formula  space group  theory  result
C14H8Cl2N2O  No. 2  r2SCAN+rVV10  enthalpy of formation -0.02 eV/atom
NaRbTeBr6  No. 149  r2SCAN+rVV10  volume 37.0 A^3/atom